DFT results

compound; space group; case; theory; half the trace of the surface stress tensor (tensile positive) [N/m]
tetragonal titanium oxide (Ti4O5); I4/m; (101) face, O-terminated, with Ti beneath; r2SCAN meta-GGA; 1.5
rhombohedral zirconium oxide (Zr4O); R-3; (10-11) face, Zr-terminated, with Zr, Zr, O, Zr, Zr, Zr and O beneath; r2SCAN meta-GGA; 1.9
full-Heusler Ni2MnSn; -; (100) face, terminated by half a plane of Ni, with MnSn beneath; r2SCAN meta-GGA; 0.0
monoclinic strontium tin vanadium oxide (Sr2SnVO6); P2_1/c; (111) face, terminated by O (out of 4 O), with 3 O (out of 4 O) and O beneath; r2SCAN+U; -0.7